First-principles data

Q: What does r2SCAN+U give for SrMn(CO3)2 (space group P63/m)?
A: The computed band gap is 4.25 eV.